formula	case	functional	remark	result
Q³ α-cristobalite SiO2(101) surface (4.9 SiOH nm⁻²)	band of the Si-O stretch of OH bonded to Si (one mode per cell) at the reacting site after the step O-MoCl4* + H2S → O-MoCl3(SH)* + HCl (earlier: MoCl5 binds at O-H and loses Cl as HCl), 1.6 nm² cell	r2SCAN+rVV10	the product may have lower forms	mean length of the stretching bonds 1.629 Å; Cartesian force constant between the bond's two atoms (along the bond) 26.3 eV/Å²; share of the named motion in the band 69 %
R-type (parallel) bilayer GaS with the stacking sequence AbbA BccB	under a vertical pressure of 8 GPa, sites lettered from the bottom, anions in capitals	HSE06-D3(BJ) on r2SCAN+rVV10 geometries	not checked against measurements	electrostatic potential step (vacuum above minus below) -28.2 mV
amorphous-phase InGaZnO4	O atom (of those within 4 Å) whose 1s level changes most at an O vacancy (charge +2)	LAK with a full core hole on r2SCAN geometries	such values missed their lab check; a learned potential made the glass; some sites include a lasting rearrangement of the glass	shift of the centroid of the O K-edge absorption (relative to the same atom without the defect, mean over the 3 sites where it's bonded to 3 In) 0.03 eV; shift of the centroid of the O K-edge absorption (relative to the same atom without the defect, mean over the 7 sites where it's bonded to 1 In and 2 Ga) -0.14 eV; shift of the centroid of the O K-edge absorption (relative to the same atom without the defect, mean over the 8 sites where it's bonded to 1 In, 1 Ga and 1 Zn) 0.02 eV
reaction Ir(EtCp)(cod)* → Ir(cyclo[C(CHCH3)CHCHCHCH])(cod)* + H* on Ir(111) precovered with 3.7 CO per nm²	1.61 nm² cell, cod: 1,5-cyclooctadiene	RPBE//rev-vdW-DF2	the reactant is unbound in this method, so this means little	activation barrier from the adsorbed reactant 0.55 eV
aqueous cleavage of the Si-O bond of Si(OH)2-O in the ring Si(OH)2O(SiH2O) (a cluster model of strained SiO2) by two HF	3 further explicit waters, etchant at 1 mol/L, its parts already together, associative path	PBE0-D3(BJ)/SMD//B3LYP-D4	this method missed its lab check	Gibbs energy of the reactant complex relative to the separated reactants (25 °C) 17.2 kJ/mol; Gibbs energy of the first transition state relative to the separated reactants (Si-F forms and 4 H transfers, 25 °C) 35.2 kJ/mol; Gibbs energy of the intermediate relative to the separated reactants (adduct, 25 °C) -8.7 kJ/mol; Gibbs energy of the product complex relative to the separated reactants (25 °C) -94.9 kJ/mol
Si(111), with one Cl on each top Si atom	etch step F2(g) → F (on its neighbour Si) + F (on the site's own Si), with the surface's Si-Si and Si-Si (the named bond) parted, and Si-Cl formed (the first reaction of F2 near the Si-Si back bond of (*Si)2SiCl2; once the site has reacted with 1 Cl2), 1.15 nm² cell	rev-vdW-DF2//r2SCAN+rVV10	not checked against measurements; an adsorbed atom starts beneath the surface; includes the strain of a crowded layer	adsorption energy before reaction (negative if bound) -0.11 eV; reaction energy (from the separated reactants to the product) -7.20 eV
clean (10-10) surface of AlN	N atom (in C4H12N2Sn; bonded to 2 C and Sn) of reacted Sn(NMe2)4 (split into C4H12N2Sn (on Al and N), C2H6N (on Al and N) and C2H6N (on Al)), coverage 0.59 per nm²	HSE06 ΔSCF on r2SCAN+rVV10 geometries	not checked against measurements; other products may be lower	core-level N 1s binding-energy shift (relative to N bonded to 2 C and Sn in gaseous Sn(NMe2)4) -1.43 eV
hydroxylated α-Al2O3(0001) with 15.3 bridging OH/nm², after substitution of 5.1 OH/nm² by Br	1.37 nm² cell	RPBE//r2SCAN+rVV10	a rebuilt layer, which a real surface needn't reach	shift of the vacuum level from the unmodified surface (against the potential deep in the slab) 2.72 eV
isolated zirconium adatom on an unsupported 2H-MoSe2 monolayer	-	rev-vdW-DF2	the same atoms are lower as another defect; not checked against measurements	binding energy of the free neutral atom to the sheet (positive if bound) 2.61 eV
hydroxylated monoclinic HfO2(001), with 7.6 bridging OH per nm²	surface O atom (bonded to Hf, and to Hf of the adsorbate; 0.7 Å above the adsorbate-free surface's top heavy atom) beside the adsorbed product of the step O-H* + (O)2Hf(NMe2)2* → (O)3Hf(NMe2)* + HNMe2 (earlier: Hf(NMe2)4 binds at O-H and loses NMe2 as HNMe2, then the grafted group loses NMe2 as HNMe2 to another O-H), coverage 0.95 per nm²	r2SCAN ΔSCF on r2SCAN+rVV10 geometries	its lab check passed, but had no case like this; the product may have lower forms	core-level O 1s binding energy (from the vacuum level of the adsorbate-free surface, calibrated to one measured line) 534.27 eV; core-level O 1s binding-energy shift (relative to the substrate's own line) -1.03 eV; initial-state part of the O 1s shift (relative to the substrate's own line) -1.12 eV; final-state (screening) part of the O 1s shift (relative to the substrate's own line) 0.09 eV
isolated slab with 6 metal-atom layers built from bulk ferroelectric Pca21 ZrO2 in the (001) orientation	polar axis c, 1×2 cell, with 2 × (OH⁻ added on the positive face and H⁺ added on the negative face), doped with 2 La for Zr and 1 O vacancy per 53 Å² cell, dopants in the outermost cation layer at the polarization's positive face	r2SCAN+rVV10	not checked against measurements; sensitive to the arrangement of H	change on doping in the vacuum-level step (polarization's positive face minus polarization's negative face) -0.32 eV
isolated neutral Hf–Tl atom pair	lowest electronic state found, relative to the separate atoms	scalar-relativistic LDA	not checked against measurements	interaction energy (1 Å apart) 321.9 eV; interaction energy (1.1 Å apart) 204.1 eV